tetragonal ditantalum silicide (space group No. 140), free-standing 1.76 nm thick (101) film, 27 atomic planes, Ta termination top and bottom, bulk-truncated d12(Ta–Si) = 0.34 Å, 300 K, I ∥ [1-1-1] | PBEsol + non-self-consistent spin-orbit coupling on rescaled r2SCAN geometries (remark: not checked against measurements) | Sharvin conductance per unit width 4.45 G₀/nm | ballistic conductance normalised to cross-sectional area 0.197 ×10¹⁵ S/m² | (G_bal/A)/(G_bal/A)_bulk 0.668 | conductivity relative to bulk at the same constant relaxation time 0.290
capacitor stack at 0 V (film: wurtzite Al0.86B0.14N (0001), both electrodes: Ti (0001)), single-domain film 8 cation planes thick, less abundant cation ordered in zigzag chains, hexagonal close-packed titanium strained to match the film | r2SCAN+rVV10 (remark: not checked against measurements; an electrode reconstructed; an interface reacted) | zero-field out-of-plane polarisation of the structure at the film centre, referenced to the layered hexagonal structure 138.9 μC/cm2 | electric displacement field at the center of the film 138.9 μC/cm2 | relative change in out-of-plane lattice spacing from bulk to film center at the same in-plane lattice 0.2 %
CeO2 (space group Fm-3m), fluorite-type structure, in tension along [100], other stresses relaxed | r2SCAN (remark: run without spin, though a magnetic state lies lower at the highest stress) | bond length d of the most stretched O–O pair at a tensile strain of 0% 2.720 Å | bond length d of the most stretched O–O pair at a tensile strain of 1% 2.747 Å | bond length d of the most stretched O–O pair at a tensile strain of 2.5% 2.788 Å | bond length d of the most stretched O–O pair at a tensile strain of 5% 2.856 Å
hydrogen transfer from adsorbed SiH3 to the Si-terminated HfSi(210) surface (b < c < a setting) to form adsorbed SiH2 | r2SCAN+rVV10//rev-vdW-DF2 (remark: the same calculation in rev-vdW-DF2 missed its lab check) | activation energy from the adsorbed reactant 0.27 eV
the reaction MoHCp(CO)3* → MoHCp(CO)2* + CO* on Mo(110) precovered with 1.7 (Cp) per nm², 1.75 nm² cell | optB88-vdW//rev-vdW-DF2 (remark: the same calculation in rev-vdW-DF2 missed its lab check on clean surfaces' barriers; an earlier saddle may be higher) | apparent activation barrier, referenced to the gas-phase reactant -5.30 eV
H/Ge(111) at a coverage of one H on every top-layer Ge atom, etch step (*Ge)GeH2(OH) + HCl(g) → *GeH + GeH2Cl(OH)(g) (HCl breaking the last Ge-Ge back bond), simulation box with 1.25 nm² in-plane area | HSE06-D3(BJ)//r2SCAN+rVV10 (remark: r2SCAN+rVV10 missed its lab check on barriers) | E_act (adsorbed reactants → TS) 1.69 eV | E(TS) − E(separated reactants) 1.26 eV | reverse barrier from the adsorbed products 1.62 eV
a single Mg adatom at an A step (with a square microfacet) of Ti(0001) | transition-state theory on PBEsol (remark: the same calculation in r2SCAN+rVV10 missed its lab check on barriers; only a scale, as the barrier is under 3 kT) | hop frequency per pathway along the bottom of the step at 400 °C 2e+11 s⁻¹
hydroxylated α-cristobalite SiO2(101) (single silanols, 4.9 OH/nm²), band of the Si-O stretch of OH bonded to Si (mixed with the symmetric N-C stretch of CH3 bonded to N; the higher in wavenumber of 2 such; 2 modes per cell) at the reacting site after the step O-H* + Mo(NMe2)4 → O-Mo(NMe2)3* + HNMe2, computational cell 1.6 nm² in area | rev-vdW-DF2 (remark: the product may have lower forms) | mean bond distance of the stretching bonds 1.629 Å
the product complex of the gas-phase ligand exchange Ir(hfac)(CO)2 + SiH3N(CH3)2 → Ir(N(CH3)2)(CO)2 + SiH3OC(CF3)(CHC(CF3)(O)), singlet; hfac: hexafluoroacetylacetonate | ωB97X-D3(BJ) | Ir-O bond length (bond that breaks during the reaction) 3.22 Å | MBO of the Ir–O bond that breaks in the reaction 0.00 | Si-N bond length (bond that breaks during the reaction) 1.86 Å | MBO of the Si–N bond that breaks in the reaction 0.84 | Ir–N separation for the bond created by the reaction 2.11 Å | Mayer bond order of the Ir–N bond formed in the reaction 0.45
amorphous Ga-Zn oxide (Ga:Zn = 2:1), Zn atom (neighbours O at 1.93, 1.95 and 1.96 Å; nearest metal Zn at 2.86 Å; 1.76 Å from the defect) at an O vacancy (charge +1; the missing O was bonded to 2 Ga and 2 Zn; nearest metals Zn at 1.8 Å, Zn at 1.8 Å, Ga at 2.1 Å, Ga at 2.4 Å and Ga at 3.5 Å) | r2SCAN (remark: not checked against measurements; a learned potential made the glass; the isotropic part lacks core polarization; this form is never the stable one in HSE06) | isotropic ⁶⁷Zn hyperfine coupling constant 98.0 MHz | principal ⁶⁷Zn HFCC (smallest in magnitude) 91.0 MHz | ⁶⁷Zn hyperfine coupling Ayy (intermediate-magnitude principal value) 93.0 MHz | principal value of A(⁶⁷Zn) with the largest magnitude 111 MHz
F on O's site in amorphous In-Ga-Zn oxide (In:Ga:Zn = 1:3:6), at an O site originally bonded to Ga at 1.87 Å, Zn at 1.97 Å, Zn at 2.05 Å, Zn at 2.05 Å | HSE06 (relaxed in HSE06) (remark: a learned potential made the glass; not checked against measurements; one site in one model; includes a lasting rearrangement of the glass) | Fermi level, counted upwards from the conduction band minimum, at which the ion takes two electrons and parts into a neutral O vacancy and a distant ion (charge +1) 0.46 eV
amorphous Ga2O3, O atom (bonded to 3 Ga; 2.07 Å from the defect) at an O vacancy (charge 0; the missing O was bonded to 3 Ga; nearest metals Ga at 2.1 Å, Ga at 2.1 Å, Ga at 2.3 Å, Ga at 3.0 Å and Ga at 3.2 Å) | r2SCAN (remark: such values missed their lab check; a learned potential made the glass) | ¹⁷O C_Q 4.69 MHz | quadrupolar asymmetry parameter ηQ 0.17
bixbyite In2O3 (space group Ia-3), Ga on In's site next to W on In's site, in its lowest form at each charge | r2SCAN (remark: not checked against measurements) | relaxation volume of the defect with charge +3, electron chemical potential at the VBM -7.0 Å³ | V_rel (q = +3, EF = CBM) 9.2 Å³ | lower bound over defect orientations of the formation energy change per unit tensile biaxial strain in the (001) plane, charge +3, Fermi level at VBM 61 meV/% | (dE_f/dε_∥)_max over orientations, (001) biaxial strain, tension positive, q = +3, EF = E_VBM 82 meV/% | rate of change of the formation energy with uniaxial-stress tensile strain along [110], q = +3, Fermi energy at the valence band edge, lowest value over orientations 14 meV/% | formation energy change per unit tensile strain under [110] uniaxial stress, highest value over orientations, q = +3, EF at the valence band maximum 32 meV/%
a free-standing (201) film of 8 cation layers cut from antipolar orthorhombic (Pbca) Hf0.5Zr0.5O2, indexed on a 10.0 × 5.2 × 5.1 Å cell, Hf and Zr in alternate planes, with 6 H2O taken up on each face per 75 Å² cell | r2SCAN+rVV10 (remark: this method missed its lab check) | E_surf (mean of both faces, relative to the crystal and free H2O at 0 K) -0.06 J/m² | ΔE per adsorbed H2O with respect to the clean film (negative when adsorption is favored) -1.503 eV
single Pd atom adsorbed on clean orthorhombic NiSi(010) (Pnma axes, b shortest) | RPBE (remark: the same calculation in r2SCAN+rVV10 missed its lab check on barriers; the thin slab distorts; the surface is metastable, as it has a lower form) | adatom migration barrier for hopping in the second most favourable direction 1.479 eV
OH⁻-mediated Ge–Si bond breaking with N(CH3)4⁺ participation in the SiGe model compound GeH2(OH)-SiH3 in water, 3 more waters included explicitly, 1 mol dm⁻³ etchant with its components already associated, proceeds associatively | B3LYP-D4/C-PCM (remark: this method missed its lab check; ωB97M-V's barriers for Ge and SiGe are far above those from measured etch rates) | rise in G at 25 °C evaluated between the same two points as the ωB97M-V barrier 104.2 kJ/mol
bare α-Al2O3(1-102), ordered monolayer of the sulfonic acid C12H26O3S (R-SO3H → RSO3* + H*, R = dodecyl, H* on a surface anion), 4.11 molecules per nm², 1 per cell | r2SCAN+rVV10 on rev-vdW-DF2 geometries (remark: this kind of calculation missed its lab check; such changes were mostly too negative) | work function change upon coating (vacuum level shift, no band bending) -1.16 eV
cubic gallium nitride (space group No. 216), (111)[11-2] shear loading, all other σij = 0 | r2SCAN | min. Ga-N distance at max. stress (neighbors defined at zero strain) 1.94 Å | d_max(Ga–N) at peak stress over pairs that are neighbors at zero strain 2.04 Å
hydroxylated (001) surface of anatase TiO2, bearing 4.7 terminal OH groups per square nanometre, reaction O-H* + SiH2Cl2 → O-SiH2Cl* + HCl (first ligand exchange), slab model with a 1.28 nm² lateral cell | r2SCAN+rVV10 (remark: a more strongly bound state lies off this path; other bonds change too; the saddle covers only part of the step) | zero-point energy correction to the activation energy from the adsorbed state 0.01 eV
LiF (100) surface, ligand transfer F* + In(CH3)3 → CH3* + InF(CH3)2, which hands CH3 to a top Li atom (originally bonded to 5 F), periodic surface cell, 1.18 nm² in area | r2SCAN+rVV10 (remark: the ligand ends on another atom) | final-state C-Li distance between the intended bonding atoms 4.58 Å
V_O+NH near the interface of amorphous Al2O3 on amorphous In3GaZn2O8, 0.4 Å deep in a-In3GaZn2O8, measured from interface 1 | HISS (remark: one site in one model; shallow levels aren't counted; the passivant doesn't stay bonded at the defect; includes a wider rearrangement of the stack; a more oxidized form may be more stable) | energetically favored charge state with the Fermi level at the top of the valence band of amorphous In3GaZn2O8 6 e
formation of HCl and Si(OH)3(OGeH3) from HOCl and Si(OH)3(GeH3) in aqueous solution, pure water as a continuum only, non-dissociated solutes at 1 mol/L | LC-ωPBE-D3(BJ)/SMD//B3LYP-D4 (remark: checked against only a few measurements) | reaction free energy at 25 °C -382.6 kJ/mol
silicon, Ni–In complex (Ni_i–In_Si), total spin moment of 1 μB in the 0 charge state and 0 μB in the -1 charge state, with a metastable structure in the 0 charge state | HISS (remark: such values missed their lab check) | Franck–Condon energy EFC in final charge state 0, from the ground-state geometry of initial charge state -1 0.48 eV | Franck–Condon energy EFC in final charge state -1, from the ground-state geometry of initial charge state 0 0.47 eV
orthorhombic hafnium oxide (space group No. 29), O–Ti complex (O_i–Ti_Hf), charge +1, spin 1/2, about C1 symmetry, nucleus: O with 1 O at 1.31 Å, 1 Ti at 2.05 Å and 1 Hf at 2.25 Å, part of the defect, 1.31 Å from the atom with the most spin | r2SCAN on HSE06 geometries (remark: this charge is never the stable one; the electron may be partly the host's own) | nuclear quadrupole coupling constant of ¹⁷O -13.7 MHz | spin-up minus spin-down electron count in the atom's Voronoi cell 0.351 electrons
amorphous Ga-Zn oxide (Ga:Zn = 1:1), O atom (bonded to 2 Ga and 1 Zn at 1.82 to 2.00 Å), defect-free, quenched sample 7 | r2SCAN with semicore states (remark: such values missed their lab check; a learned potential made the glass; the sign means little, as η is near 1) | ¹⁷O C_Q -4.40 MHz
CH2N* → HCN* + H* on Co/Si-terminated CoSi2(110) | optB88-vdW//rev-vdW-DF2 (remark: not checked against measurements) | energy change of the surface reaction, each species adsorbed on its own 0.50 eV
SiH2I adsorbed on Si-terminated tetragonal WSi2(112) precovered with 4.8 CH3 per nm², 1.24 nm² cell | rev-vdW-DF2 (remark: this method missed its lab check on clean surfaces; the surface itself rearranges; an adsorbed state may be short-lived) | change in adsorption energy relative to the clean surface (positive = weaker binding) 0.57 eV
orthorhombic (Pca2_1) ZrO2(001) ferroelectric capacitor with N-terminated ZrN(111) electrodes at zero bias, 8 cation planes thick, rock-salt ZrN strained to fit the film, single domain, polarization counted from cubic fluorite | PBEsol on r2SCAN+rVV10 geometries (remark: the same calculation in HSE06 missed its lab check; the electrode is strained by up to 6.2%; an electrode reconstructed; an interface reacted) | electron barrier height for polarization directed away from the interface 1.86 eV | n-type SBH (polarization into the interface) 1.28 eV | Schottky barrier for holes ΦBp (P away from the contact) 2.04 eV | hole Schottky barrier height with polarization pointing toward the interface 2.62 eV
borophosphosilicate glass with three B and two P to 14 Si (modelled as Si28B6P4O75), reaction Si-O + HCl → Si-Cl + H-O of one molecule with one Si-O bond, at one 1.61 Å bond picked for a low transition state, with the attacked Si bonded to 4 O, and the leaving O to 2 Si at an angle of 140° to the bond | r2SCAN+rVV10 (remark: the glass is a bond-switching model; the attacked bond doesn't fully break) | reaction-energy zero-point correction ΔZPE (free gas and pristine glass as reference) 0.07 eV
NH2/NH-terminated β-Si3N4(0001) (6.0 NH2 nm⁻², 6.0 NH nm⁻²), band of the C-C stretch of CH3 bonded to C (mixed with the N-C stretch of CH3 bonded to N; the higher in wavenumber of 2 such; 2 modes per cell) at the reacting site before the step N-Hf(NH2)(NEtMe)2* + NH3 → N-Hf(NH2)2(NEtMe)* + HNEtMe (earlier: Hf(NEtMe)4 binds at N-H and loses NEtMe as HNEtMe, then NH3 replaces the grafted group's NEtMe with NH2, releasing HNEtMe), computational cell 1.5 nm² in area | r2SCAN+rVV10 (remark: not checked against measurements) | integrated IR absorption intensity per cell, polarised along the surface normal 12 km/mol
vacant O site near the boundary between non-crystalline SiO2 and non-crystalline InGaZnO4 (model 2), 0.4 Å deep in a-SiO2, measured from interface 1 | HISS (remark: one site in one model; one charge is only metastable; the same calculation in HSE06 missed its lab check) | Fermi level above the amorphous InGaZnO4 VBM at which charge states -1 and -2 have equal formation energy 4.01 eV
α-Ga2O3 (R-3c) with Hf on 1.56% of the Ga sites (6.5×10²⁰ cm⁻³), periodic array of neutral dopants, at the undoped r2SCAN lattice, no spin-orbit coupling | r2SCAN (remark: not checked against measurements) | impurity scattering potential for electrons (rms matrix element times cell volume) at q = 0.59 Å⁻¹ and 1.04 eV from the conduction band edge 21 eV Å³